DFT results

formula  symmetry  method  result
Cs$_2$LiNbTe$_4$  Fddd  r2SCAN+rVV10  average Cs Bader charge 0.80 e; average Li Bader charge 0.87 e; average Nb Bader charge 1.34 e; average Te Bader charge -0.95 e
FrNpS$_2$  P6$_3$/mmc  r2SCAN+rVV10  average Fr Bader charge 0.78 e; average Np Bader charge 1.89 e; average S Bader charge -1.34 e
Sr$_2$Pt$_4$InAs$_3$  P-4m2  r²SCAN  average Sr Bader charge 1.44 e; average Pt Bader charge -0.82 e; average In Bader charge 0.63 e; average As Bader charge -0.08 e
Mn$_3$Pd$_2$Au  P4/mmm  r²SCAN  average Mn Bader charge 0.81 e; average Pd Bader charge -0.80 e; average Au Bader charge -0.82 e
Zr2Cr3Fe  C2/m  r²SCAN  average Zr Bader charge 1.18 e; average Cr Bader charge -0.43 e; average Fe Bader charge -1.07 e
Tl$_2$BaRuF$_8$  P2/m  r²SCAN  average Tl Bader charge 0.89 e; average Ba Bader charge 1.74 e; average Ru Bader charge 2.19 e; average F Bader charge -0.71 e
Y$_4$SiSe$_3$  Pm-3m  r²SCAN  average Y Bader charge 1.73 e; average Si Bader charge -2.11 e; average Se Bader charge -1.60 e
CaAuAl$_3$  I4mm  r²SCAN  average Ca Bader charge 1.41 e; average Au Bader charge -2.91 e; average Al Bader charge 0.50 e
Pu$_2$C$_2$I  C2/c  r²SCAN  average Pu Bader charge 1.52 e; average C Bader charge -1.16 e; average I Bader charge -0.73 e
Ba$_3$GeO$_5$  I4/mcm  r²SCAN  average Ba Bader charge 1.56 e; average Ge Bader charge 2.34 e; average O Bader charge -1.41 e
NbCoNiRh  Pmmm  r²SCAN  average Nb Bader charge 1.33 e; average Co Bader charge -0.20 e; average Ni Bader charge -0.34 e; average Rh Bader charge -0.79 e
Y$_2$Rh$_4$Ga$_3$  Cmce  r²SCAN  average Y Bader charge 1.72 e; average Rh Bader charge -1.01 e; average Ga Bader charge 0.21 e